Calculations on an ordered monolayer of the carboxylic acid C13H10O2 (R-COOH → RCOO* + ½ H2, R = biphenyl-4-yl) on bare Ir(111) (4.49 molecules per nm², 2 per cell) with rev-vdW-DF2 (remark: this kind of calculation missed its lab check; such tilts were far too large) yield a mean tilt of the tails from the surface normal of 4 degrees.

With rev-vdW-DF2, we obtain for an ordered monolayer of the carboxylic acid C7HF5O2 (R-COOH → RCOO* + ½ H2, R = pentafluorophenyl) on clean Au(111) (areal density 3.92 nm⁻², 2-molecule supercell) (remark: this kind of calculation missed its lab check; such tilts were far too large; without the herringbone reconstruction) a mean tilt of the tails from the surface normal of 11.5 degrees.

With rev-vdW-DF2, we obtain for an ordered monolayer of the sulfonic acid C18H38O3S (R-SO3H → RSO3* + H*, R = octadecyl, H* on a surface anion) on clean rutile GeO₂ (110) surface (areal density 4.2 nm⁻², 3-molecule supercell) (remark: this kind of calculation missed its lab check; sensitive to the slab's thickness; such tilts were far too large; not every molecule is bonded to the surface; protons moved, so the layer isn't quite the equation's product) a mean tilt of the tails from the surface normal of 41.3 degrees.

With rev-vdW-DF2, we obtain for an ordered monolayer of the sulfonic acid C6H6O3S (R-SO3H → RSO3* + ½ H2, R = phenyl) on clean Rh(111) (areal density 4.02 nm⁻², 2-molecule supercell) (remark: this kind of calculation missed its lab check; such tilts were far too large) a mean tilt of the tails from the surface normal of 1 degrees.

With rev-vdW-DF2, we obtain for an ordered monolayer of the alcohol C18H38O (R-OH → RO* + ½ H2, R = octadecyl) on clean TiN(100) surface (areal density 4.48 nm⁻², 2-molecule supercell) (remark: this kind of calculation missed its lab check; such tilts were far too large) a mean tilt of the tails from the surface normal of 37 degrees.

Calculations on an ordered monolayer of the carboxylic acid C8H8O2 (R-COOH → RCOO* + H*, R = benzyl, H* on a surface anion) on wurtzite ZnO, clean (101̄0) surface (areal density 2.39 nm⁻², 2-molecule supercell) with rev-vdW-DF2 (remark: this kind of calculation missed its lab check; such tilts were far too large) yield a mean tilt of the tails from the surface normal of 89.5 degrees.

Calculations on an ordered monolayer of the thiol C7H8S (R-SH → RS* + ½ H2, R = benzyl) on clean Ag(111) (areal density 4.63 nm⁻², 2-molecule supercell) with rev-vdW-DF2 (remark: this kind of calculation missed its lab check; without the metal adatoms that real thiolates bind; such tilts were far too large) yield a mean tilt of the tails from the surface normal of 15.5 degrees.

With rev-vdW-DF2, we obtain for an ordered monolayer of the carboxylic acid C19H38O2 (R-COOH → RCOO* + H*, R = octadecyl, H* on a surface anion) on clean RuO₂(110) surface (areal density 3.4 nm⁻², 2-molecule supercell) (remark: this kind of calculation missed its lab check; r2SCAN+rVV10's magnetism here may be an artefact; such tilts were far too large; without spin, though the layer may be magnetic) a mean tilt of the tails from the surface normal of 53.5 degrees.

Calculations on an ordered monolayer of the alkyne C8H6 (R-C≡CH → RCC* + ½ H2, R = phenyl) on bare Ni(111) (4.81 molecules per nm², 2 per cell) with rev-vdW-DF2 (remark: this kind of calculation missed its lab check; such tilts were far too large) yield a mean tilt of the tails from the surface normal of 17 degrees.

Calculations on an ordered monolayer of the phosphonic acid C11H25O4P (R-PO(OH)2 → RPO3H* + H*, R = 11-hydroxyundecyl, H* on a surface anion) on clean GaN(101̄0) surface (areal density 4.06 nm⁻², 2-molecule supercell) with rev-vdW-DF2 (remark: this kind of calculation missed its lab check; such tilts were far too large; protons moved, so the layer isn't quite the equation's product) yield a mean tilt of the tails from the surface normal of 43 degrees.

Calculations on an ordered monolayer of the alcohol C4H10O (R-OH → RO* + H*, R = butyl, H* on a surface anion) on bare tetragonal SrTiO3(001), SrO-ended (areal density 4.95 nm⁻², 3-molecule supercell) with rev-vdW-DF2 (remark: this kind of calculation missed its lab check; such tilts were far too large) yield a mean tilt of the tails from the surface normal of 39 degrees.

With rev-vdW-DF2, we obtain for an ordered monolayer of the thiol C12H23F3S (R-SH → RS* + H*, R = 12,12,12-trifluorododecyl, H* on a surface anion) on clean AlN(101̄0) surface (areal density 2.59 nm⁻², 2-molecule supercell) (remark: this kind of calculation missed its lab check; such tilts were far too large) a mean tilt of the tails from the surface normal of 61.5 degrees.

With rev-vdW-DF2, we obtain for an ordered monolayer of the amine C6H7N (R-NH2 → RNH2*, R = phenyl) on adsorbate-free θ-phase TaN(0001) with Ta as the top layer (areal density 3.84 nm⁻², 2-molecule supercell) (remark: this kind of calculation missed its lab check; such tilts were far too large; a ring has leant over, and binds through its carbons) a mean tilt of the tails from the surface normal of 56.5 degrees.

With rev-vdW-DF2, we obtain for an ordered monolayer of the carboxylic acid C12H22O2 (R-COOH → RCOO* + ½ H2, R = undec-10-enyl) on clean W(110) (areal density 4.04 nm⁻², 2-molecule supercell) (remark: this kind of calculation missed its lab check; such tilts were far too large; a carboxylate has bent over, and binds through its carbon too) a mean tilt of the tails from the surface normal of 44 degrees.

With rev-vdW-DF2, we obtain for an ordered monolayer of the carboxylic acid C5H10O2 (R-COOH → RCOO* + ½ H2, R = butyl) on bare Pt(111) (4.28 molecules per nm², 2 per cell) (remark: this kind of calculation missed its lab check; such tilts were far too large) a mean tilt of the tails from the surface normal of 55 degrees.

With rev-vdW-DF2, we obtain for an ordered monolayer of the phosphonic acid C6H2F5O3P (R-PO(OH)2 → RPO3H* + ½ H2, R = pentafluorophenyl) on clean Cu(100) (areal density 3.94 nm⁻², 2-molecule supercell) (remark: this kind of calculation missed its lab check; such tilts were far too large) a mean tilt of the tails from the surface normal of 17 degrees.

With rev-vdW-DF2, we obtain for an ordered monolayer of the phosphonic acid C12H11O3P (R-PO(OH)2 → RPO3H* + ½ H2, R = biphenyl-4-yl) on clean Al(111) (areal density 4.15 nm⁻², 2-molecule supercell) (remark: this kind of calculation missed its lab check; such tilts were far too large; a proton has passed between the heads, so the equation gives their average form) a mean tilt of the tails from the surface normal of 21 degrees.

With rev-vdW-DF2, we obtain for an ordered monolayer of the carboxylic acid C11H5F17O2 (R-COOH → RCOO* + H*, R = 1H,1H,2H,2H-perfluorodecyl, H* on a surface anion) on clean rutile TiO₂ (110) surface (areal density 2.09 nm⁻², 2-molecule supercell) (remark: this kind of calculation missed its lab check; sensitive to the slab's thickness; such tilts were far too large) a mean tilt of the tails from the surface normal of 61 degrees.

Calculations on an ordered monolayer of the alkyne C8H6 (R-C≡CH → RCC* + ½ H2, R = phenyl) on clean Co(0001) (areal density 4.76 nm⁻², 2-molecule supercell) with rev-vdW-DF2 (remark: this kind of calculation missed its lab check; such tilts were far too large) yield a mean tilt of the tails from the surface normal of 14 degrees.

Calculations on an ordered monolayer of the thiol C4H10S (R-SH → RS* + H*, R = butyl, H* on a surface anion) on clean MgO(100) surface (areal density 4.55 nm⁻², 2-molecule supercell) with rev-vdW-DF2 (remark: this kind of calculation missed its lab check; such tilts were far too large; protons moved, so the layer isn't quite the equation's product) yield a mean tilt of the tails from the surface normal of 29.5 degrees.

Calculations on an ordered monolayer of the aminosilane C12H29NSi (O-H* + R-SiMe2(NMe2) → O-SiMe2R* + HNMe2, R = octyl) on Si(111), with one OH on each top Si atom (areal density 2.23 nm⁻², 2-molecule supercell) with rev-vdW-DF2 (remark: this kind of calculation missed its lab check; such tilts were far too large) yield a mean tilt of the tails from the surface normal of 55.5 degrees.

Calculations on an ordered monolayer of the sulfonic acid C6H6O3S (R-SO3H → RSO3* + ½ H2, R = phenyl) on clean RuAl(110) surface (areal density 3.99 nm⁻², 2-molecule supercell) with rev-vdW-DF2 (remark: this kind of calculation missed its lab check; r2SCAN+rVV10's magnetism here may be an artefact; such tilts were far too large) yield a mean tilt of the tails from the surface normal of 6 degrees.